Simulation summary

Antimony at the selenium position (Sb_{Se}) in cesium silver niobium selenide Cs2AgNbSe4 (space group C2/c, #15) (1 in 16) was studied in HSE06 hybrid DFT, where its computed width of the largest electronic gap close to E$_F$ equals 1.085 eV, its computed E$_{LUMO}$ − E$_{HOMO}$ equals 1.085 eV, its total magnetic moment per cell equals 1 μB and its max. atomic spin moment m$_s$ equals 0.350 μB. Within PBEsol0, Ba2HfS4 (space group P21/m) is found to have a computed width of the largest electronic gap close to E$_F$ of 4.142 eV and a computed E$_{LUMO}$ − E$_{HOMO}$ of 4.142 eV. Within r²SCAN+D3(BJ)-ATM, a N-for-O substitution (site 2 of 6) in LaTiNbO$_6$ (space group C2) (1 in 24) is found to have a computed width of the largest electronic gap close to E$_F$ of 2.223 eV and a computed E$_{LUMO}$ − E$_{HOMO}$ of 1.013 eV. Within HSE06 hybrid DFT, a Ga-for-Tl substitution in AuTlS$_2$ (space group P4/mbm) (1 in 8) is found to have a computed width of the largest electronic gap close to E$_F$ of 0.544 eV and a computed E$_{LUMO}$ − E$_{HOMO}$ of 0.544 eV. Cs4AgI3 (space group Cmmm) was studied in DD-RSH-CAM, where its computed width of the largest electronic gap close to E$_F$ equals 3.601 eV and its computed E$_{LUMO}$ − E$_{HOMO}$ equals 3.601 eV. Within HSE06 hybrid DFT, Ga$_4$BAs$_5$ (space group R3m) is found to have a computed width of the largest electronic gap close to E$_F$ of 0.678 eV and a computed E$_{LUMO}$ − E$_{HOMO}$ of 0.678 eV. A neutral N vacancy (site 6 of 6) in Sc3In2GaN6 (space group Amm2) (24-atom cell) was studied in HSE06 hybrid DFT, where its computed width of the largest electronic gap close to E$_F$ equals 0.858 eV and its computed E$_{LUMO}$ − E$_{HOMO}$ equals 0.000 eV. A Si-for-In substitution in InAl$_3$N$_2$P$_2$ (space group Pm) (1 in 4) was studied in HSE06 hybrid DFT, where its computed width of the largest electronic gap close to E$_F$ equals 0.978 eV and its computed E$_{LUMO}$ − E$_{HOMO}$ equals 0.000 eV.